## SiO2(110) (I-42d) on hexagonal CdSe(11-20)
r2SCAN+rVV10 results
W_sep: 0.19 J/m^2
minimum interfacial distance: 2.70 Å
dipole potential step across the interface: -0.48 eV

## cubic ScN(100) on cubic Si(111)
r2SCAN+rVV10 results
W_sep: 1.84 J/m^2

## orthorhombic Cu3Sn(100) on SiO2(101) (P4_12_12)
r2SCAN+rVV10 results
remark: this method failed a lab check: work of separation
W_sep: 1.40 J/m^2

## fluorite ThO2(110) on tetragonal AlInAs2(001) [zincblende (100)]
r2SCAN+rVV10 results
W_sep: 1.61 J/m^2
minimum interfacial distance: 1.82 Å
dipole potential step across the interface: -3.07 eV

## I41md NbAs(001) on R-3m CaGa2As2(11-20)
r2SCAN+rVV10 results
remark: this method failed a lab check: work of separation
W_sep: 0.67 J/m^2

## hexagonal Y5Ge3(0001) on SiO2(101) (I-42d)
r2SCAN+rVV10 results
remark: this method failed a lab check: work of separation
W_sep: 1.97 J/m^2

## P42/mnm TiO2(100) on P3121 GeO2(10-11)
r2SCAN+rVV10 results
W_sep: 0.98 J/m^2
dipole potential step across the interface: 0.12 eV

## Sn(100) on VC(110) (rock salt structure)
r2SCAN+rVV10 results
W_sep: 2.09 J/m^2
W_adh (upper limit 2 × metal surface energy): 1.19 J/m^2
Young's contact angle: 0 °

## orthorhombic BaTiO3(010) on cubic Sc4C3(110)
r2SCAN+rVV10 results
W_sep: 1.85 J/m^2
dipole potential step across the interface: -0.30 eV

## hexagonal GaN(0001)A on hexagonal WS2(0001)
r2SCAN+rVV10 results
W_sep: 0.66 J/m^2
minimum interfacial distance: 2.65 Å
dipole potential step across the interface: -0.22 eV

## tetragonal NbAs(001) on cubic RuSi(100)
r2SCAN+rVV10 results
remark: this method failed a lab check: work of separation
W_sep: 3.00 J/m^2

## P-6m2 GaSe(0001) on F-43m BP(111)B
r2SCAN+rVV10 results
W_sep: 0.25 J/m^2
minimum interfacial distance: 2.94 Å
dipole potential step across the interface: -0.42 eV